{"formula": "CoTi3S6", "sg": "R-3", "case": "double counting: fixed, kelvin: 600", "xc": "PBEsol+DMFT at 600 K with a fixed double counting, paramagnetic", "DMFT-calculated electronic gap of the paramagnet [eV]": 0.0, "largest long-time local moment (z component, paramagnetic DMFT) [Bohr magnetons]": 1.4, "max. local √⟨m_z²⟩ (DMFT) [Bohr magnetons]": 1.77, "lab value": "Co0.3333TiS2 (alloy): band gap = 0 eV (a metal, no gap)"}
{"formula": "Ca2Lu2O5", "sg": "Cmcm", "xc": "r2SCAN meta-GGA", "net magnetization [Bohr magnetons per atom]": 0.00}